First-principles data

Q: What does DFT-LDA give for Bi substituting for Zn in Ca5ZnO6 (C2/m) (1 in 4)?
A: The calculated largest eigenvalue gap in the neighborhood of the Fermi level is 2.896 eV and the calculated highest occupied to lowest unoccupied eigenvalue gap is 0.000 eV.

Task: estimate the HSE06+D3(BJ) result for ordered HfS₁.₇₅Te₀.₂₅ (#6).
Answer: calculated largest eigenvalue gap in the neighborhood of the Fermi level 0.237 eV and calculated highest occupied to lowest unoccupied eigenvalue gap 0.237 eV